Calculated properties

compound; space group; method; result
Hf2NiAu3; P4mm; r²SCAN; "11 component of the elastic stiffness tensor in Voigt notation 214 GPa; 12 component of the elastic stiffness tensor in Voigt notation 163 GPa; 13 component of the elastic stiffness tensor in Voigt notation 127 GPa; 33 component of the elastic stiffness tensor in Voigt notation 315 GPa; 44 component of the elastic stiffness tensor in Voigt notation 65.5 GPa; 66 component of the elastic stiffness tensor in Voigt notation 117 GPa"
monoclinic Ca3NpPu2N6; C2/m; r²SCAN; calculated Eg 0.00 eV
hexagonal Y2CoAl3; P63/mmc; r²SCAN; "yttrium 4d occupation number per atom 2.2; occupied Y 4d band center relative to the Fermi level -2.00 eV; cobalt 3d occupation number per atom 7.8; occupied Co 3d band center relative to the Fermi level -1.81 eV; aluminum 3p occupation number per atom 2.4; occupied Al 3p band center relative to the Fermi level -2.83 eV"
Bi2Ga2Al2O9; Pbam; r2SCAN + spin-orbit coupling; "VB spin splitting 0.00 meV; valence-band linear Rashba/Dresselhaus spin-splitting coefficient 0.00 eV Å; spin splitting ΔCB 0.00 meV; linear spin-splitting coefficient of the conduction band 0.00 eV Å"